Crystal	System	Method	Remark	Result
organosilica glass (SiCOH) with Si:CH3 = 3:2 (model composition Si27C18O45H54)	one NH3 molecule	r2SCAN+rVV10	not checked against measurements; the glass is a bond-switching model; in some cells a lower path may be missing, or what the saddle joins is unconfirmed, or the barrier is only a lower bound for its path, or the top is approximate, as no saddle converged	barrier to permeation (highest point of the easiest path through the glass, relative to the free gas, median over 5 cells) -0.06 eV; barrier to permeation with zero-point energy (highest point of the easiest path through the glass, relative to the free gas, median over 5 cells) 0.01 eV; barrier to diffusion (highest point of the easiest path through the glass, relative to the lowest site, median over 5 cells) 0.35 eV; barrier to diffusion with zero-point energy (highest point of the easiest path through the glass, relative to the lowest site, median over 5 cells) 0.38 eV
low-density amorphous SiO2	one NH3 molecule, in the limiting constriction of one cell, whose centre lies 2.79 Å from the nearest atom of the undistorted network, shortest contact 2.28 Å for H···O	r2SCAN+rVV10	not checked against measurements; the glass is a bond-switching model; what the saddle joins is unconfirmed; the top is approximate, as no saddle converged	barrier to permeation (highest point of the easiest path through the glass, relative to the free gas) -0.22 eV; barrier to diffusion (highest point of the easiest path through the glass, relative to the lowest site) 0.78 eV; zero-point correction to the barrier to permeation 0.06 eV